Calculations on the band of the bend of H bonded to two Si (one mode per cell) at the reacting site after the step SiH2CH3* → SiH* + CH4(g) (at two bonded surface atoms (Si-SiH2CH3 and Si-H)) on H/Si(110) (H-capped everywhere but the reacting site) (1.3 nm² supercell) with rev-vdW-DF2 (remark: the product may have lower forms) yield a harmonic vibrational frequency of 650 cm⁻¹.

With r2SCAN+rVV10, we obtain for the band of the antisymmetric N-C stretch of CH3 bonded to N (mixed with the rock of CH3 bonded to N; skeletal bend at Si bonded to two C, N and O; one mode per cell) at the reacting site after the step O-H* + SiMe2(NMe2)2 → O-SiMe2(NMe2)* + HNMe2 on α-cristobalite SiO2(101) slab bearing 4.9 single silanols (≡Si-OH) per square nanometer of surface (1.6 nm² supercell) (remark: such values missed their lab check in r2SCAN+rVV10; the product may have lower forms) a harmonic vibrational frequency of 1152 cm⁻¹.